1. Bi7 Br12 Ir1 [R-3m]: r2SCAN+rVV10 occupied Br 4p band centre relative to the VBM -3.18 eV
2. Cs3KNp2Te6 [C2/m]: r2SCAN+rVV10 occupied Np 5f band centre relative to the VBM -0.81 eV, tellurium 5s occupation number per atom 1.7, occupied Te 5s band centre relative to the VBM -9.72 eV, tellurium 5p occupation number per atom 4.7, occupied Te 5p band centre relative to the VBM -1.14 eV
3. Cs1 H1 P1 S3 [Cm]: r2SCAN+rVV10 occupied S 3p band centre relative to the VBM -2.41 eV
4. Bi4 S5 Te1 [C2/m]: r2SCAN+rVV10 occupied Te 5p band centre relative to the VBM -2.36 eV, sulfur 3p occupation number per atom 4.7, occupied S 3p band centre relative to the VBM -2.00 eV
5. Br4 I1 Na1 Sn2 [C2/m]: r2SCAN+rVV10 occupied Br 4p band centre relative to the VBM -2.52 eV
6. Fr2LiInAs2 [Ibam]: r2SCAN+rVV10 occupied As 4p band centre relative to the VBM -1.44 eV
7. Ba1 Ca1 I6 In2 [R3]: r2SCAN+rVV10 occupied I 5p band centre relative to the VBM -2.11 eV
8. Rb2TiSeS2 [Cmcm]: r2SCAN+rVV10 occupied S 3p band centre relative to the VBM -2.11 eV